{"compound": "BaSiSr", "space_group": "F4̄3m, cubic", "system": "(110) face, 10.9 Å thick film", "method": "r²SCAN+SOC", "remark": "doubtful: it includes the strain energy of another functional's geometry", "specific surface energy [J/m²]": 0.54}
{"compound": "SrCaPb2Te4", "space_group": "P2/m", "system": "neutral Cu interstitial, 32-atom cell, from the pure elements", "method": "hybrid DFT (HSE06)", "remark": "doubtful: it includes the strain energy of another functional's geometry", "formation energy E_f [eV]": 1.65}
{"compound": "BaO₁₂W₄", "space_group": "Im3̄m, cubic", "system": "Mo_W, sublattice concentration 1/8", "method": "OFR2", "remark": "doubtful: it includes the strain energy of another functional's geometry", "energy of substitution [eV]": 0.54}
{"compound": "AgCu₃Hf₄Mg₄Zn₄", "space_group": "P4̄3m, cubic", "method": "DFT (r2SCAN)", "formation energy referenced to the F4̄3m phases of MgHfCuZn and MgHfAgZn [meV atom⁻¹]": 1.043}
{"compound": "CaF₆Mn", "space_group": "Fm3̄m, cubic", "system": "Sb_Ca, sublattice concentration 1/4", "method": "LAK", "total magnetization of the cell [μ_B]": 15, "maximum site-projected spin moment [μ_B]": 3.714}
{"compound": "Ba₃In₅", "space_group": "P6₃/mmc, hexagonal", "method": "DFT (r2SCAN)", "near-Fermi-level density of states (DOS, window half-width ≈ 0.4 eV) [states/eV per atom]": 0.487}
{"compound": "L12 YPd3", "space_group": "Pm-3m", "system": "(111) surface, 9.4 Å film", "method": "MS1", "work function φ [eV]": 3.97}
{"compound": "S₂Ta", "space_group": "R3̄m, rhombohedral", "system": "Br_S (site 2 of 2), sublattice concentration 1/16", "method": "HSE06+D3(BJ)", "energy of substitution [eV]": 0.37}
{"compound": "PtSrZn", "space_group": "Pnma, orthorhombic", "system": "Cd_Zn, dopant: Cd, 25%", "method": "DFT (r2SCAN)", "near-Fermi-level density of states (DOS, window half-width ≈ 0.4 eV) [states/eV per atom]": 0.333}
{"compound": "MnFe3Co3", "space_group": "Fmm2", "method": "DFT (LDA)", "remark": "doubtful: it includes the strain energy of another functional's geometry", "enthalpy of formation [eV per atom]": 0.10}
{"compound": "CoFeGaV", "space_group": "F4̄3m, cubic", "method": "PBEsol+DMFT", "largest lasting magnetic moment of any d shell in the paramagnetic regime [μ_B]": 0.590, "maximum instantaneous local moment of a d shell [μ_B]": 1.798}
{"compound": "AsC₂InV₄", "space_group": "P6̄m2, hexagonal", "system": "(112̄0) face, 6.0 Å thick film", "method": "DFT-PBEsol", "specific surface energy [J/m²]": 2.55}
{"compound": "Au₂MoNi", "space_group": "P4mm, tetragonal", "system": "neutral Ni_Au (next to 8 Au and 4 Ni), pure-element reservoirs, 32-atom supercell", "method": "PET-OMat-S (machine-learned potential)", "formation energy E_f [eV]": 0.28}
{"compound": "tetragonal perovskite O₃SnTi", "space_group": "P4mm, tetragonal", "method": "hybrid DFT (HSE06)", "lattice constant a [angstrom]": 3.791, "c-axis lattice parameter [angstrom]": 4.660, "crystal density [g/cm3]": 5.321, "average nearest-neighbor distance [angstrom]": 1.941, "mean nearest-neighbour (NN) distance of tin for a coordination number of 8 [angstrom]": 2.601}
{"compound": "RhBiS2", "space_group": "R-3m", "system": "neutral Rh-on-Bi antisite, 28-atom cell", "method": "DFT-PBEsol", "near-Fermi-level density of states (DOS, window half-width ≈ 0.4 eV) [states/eV per atom]": 0.289}
{"compound": "Ag₃K₂LiO₈V₂", "space_group": "P4̄, tetragonal", "method": "TASK", "remark": "doubtful", "hole effective mass (harmonic mean over directions) [m₀]": 1.972}
{"compound": "CuS₃ScSn", "space_group": "Cmc2₁, orthorhombic", "system": "Cl_S (next to 1 Cu, 2 Sc and 1 Sn), dopant: Cl, 16.7%", "method": "DFT (r2SCAN)", "lattice constant a [angstrom]": 3.667, "b lattice parameter [angstrom]": 14.79, "c-axis lattice parameter [angstrom]": 9.853, "average of the 4 shortest interatomic distances from the doping site [angstrom]": 2.786, "relative variation of the volume per atom [%]": 7.929}
{"compound": "AlCs₂H₅", "space_group": "P4/mmm, tetragonal", "method": "DFT (LDA)", "bulk modulus B_0 [GPa]": 24}
{"compound": "LuO₄W", "space_group": "P2/c, monoclinic", "system": "Re_W, sublattice concentration 1/4", "method": "vdW-DF-cx", "near-Fermi-level density of states (DOS, window half-width ≈ 0.4 eV) [states/eV per atom]": 0.310, "spin polarisation of the electronic states near the Fermi level [%]": -26.22, "total magnetization of the cell [μ_B]": 0.959, "maximum site-projected spin moment [μ_B]": 2.013}
{"compound": "Cs₂PdSeTe", "space_group": "Pmc2₁, orthorhombic", "method": "DFT-PBEsol", "enthalpy of formation [eV per atom]": -0.86}
{"compound": "Zr3N2", "space_group": "R3m", "system": "(11-20) surface, 4.8 Å film", "method": "DFT-PBEsol", "work function φ [eV]": 3.28}
{"compound": "ordered Hf₀.₅Ti₀.₅O₂", "space_group": "Pnc2, orthorhombic", "system": "neutral V_O (next to 1 Hf and 2 Ti), 24 atoms per supercell", "measured": "Hf0.5Ti0.5O2 (orthorhombic, Pbcn): optical gap 3.42 eV (nanostructure, nanocrystalline sputtered film, allowed indirect transition, optical transmission)", "method": "DFT-PBEsol", "calculated largest E_g near the Fermi energy [eV]": 2.706, "calculated energy gap between occupied and unoccupied states [eV]": 0.326}
{"compound": "ClSbSe", "system": "I_Se in a sheet, sublattice concentration 1/10", "method": "hybrid DFT (HSE06)", "calculated largest E_g near the Fermi energy [eV]": 1.677, "calculated energy gap between occupied and unoccupied states [eV]": 0.000}
{"compound": "FeRh2Pt", "space_group": "P4/mmm", "system": "neutral Fe vacancy, 32-atom cell, from the pure elements", "method": "DFT (r2SCAN)", "formation energy E_f [eV]": 2.31}